First-principles data

Task: estimate the DFT (LDA) result for a (110) film of Sc4Ru3Si (thickness ≈ 9 Å, indices referred to the ordered cell, Os substituted for the outermost Ru).
Answer: density of states within about 0.2 eV of the Fermi level 0.849 states/eV per atom

Task: estimate the DFT-r2SCAN result for a (010)-oriented OsBiSe surface [P2_1/c, monoclinic] (12.8 Å thick film).
Answer: surface energy 0.98 J/m2

Task: estimate the DFT-HSE06 result for IrPdNi4Ge4Si2 [I4mm, tetragonal].
Answer: volume 13.7 Å³/atom

Task: estimate the DFT-PBEsol result for a (11-20)-oriented TbAl2Ge2 surface [P-3m1, trigonal] (8.4 Å thick film).
Answer: mean distance to the nearest neighbour 2.600 Å, distance between the film's outermost nuclei 6.710 Å and shortest distance between two atoms 2.522 Å